{"compound": "CuPt-type In0.5Ga0.5As", "system": "+4.5% biaxial strain parallel to (0001), zero out-of-plane strain", "method": "PBEsol", "remark": "doubtful: the gap is so narrow that the bands may be crossed or inverted", "calculated energy gap [eV]": 0.09, "measured": "unstrained In0.5Ga0.5As (alloy, F-43m): band gap 0.81 eV"}
{"compound": "lithium phosphide Li3P", "space_group": "P6/mmm, #191", "method": "HSE06@PBE", "calculated energy gap [eV]": 1.57}
{"compound": "CuTe2I", "space_group": "P21/c, #14", "system": "+2.25% shear, axes [001] and [010]", "method": "r2SCAN", "calculated energy gap [eV]": 0.86, "measured": "unstrained CuTe2I (P21/c): optical gap 1.2 eV (single crystal, 298 K, spectral reflectance)"}
{"compound": "hafnium tungsten titanium silicide HfWTi2Si4", "space_group": "Pm, #6", "system": "(001)-plane biaxial strain: -1.5%", "method": "LDA", "calculated energy gap [eV]": 0.00}
{"compound": "L12 Ni3Fe", "system": "under uniaxial strain of +1.5% in the [001] direction, other dimensions fixed", "method": "optB88-vdW", "calculated energy gap [eV]": 0.00}
{"compound": "corundum-type Ga2O3", "system": "+4.5% shear, axes [0001] and [1-100]", "method": "PBEsol", "calculated energy gap [eV]": 2.65, "measured": "unstrained Ga2O3 (α, corundum, R-3c): band gap 5.1 eV"}
{"compound": "tetragonal TiPbO3", "system": "+1.5% biaxial strain parallel to (001), zero out-of-plane strain", "method": "revTPSS", "calculated energy gap [eV]": 1.76}
{"compound": "ordered Sn0.75Si0.25", "space_group": "P3m1, #156", "system": "under uniaxial strain of -2.25% in the [0001] direction", "method": "LDA", "calculated energy gap [eV]": 0.00}